Calculated properties

According to PBEsol, an ordered ZnS₀.₈Te₀.₂(100) slab (I4̄m2, #119) (t_film = 7.8 Å) (remark: doubtful: the cells may differ in a second way, such as a distortion that only some of them made, so their differences needn't come from the stated change) has a surface energy of 0.42 J/m². According to r2SCAN+rVV10, the (110) facet of boron nitride (BN) (F4̄3m, #216) (t_film = 11.5 Å) (remark: doubtful: it includes the strain energy of another functional's geometry) has a surface energy of 3.30 J/m².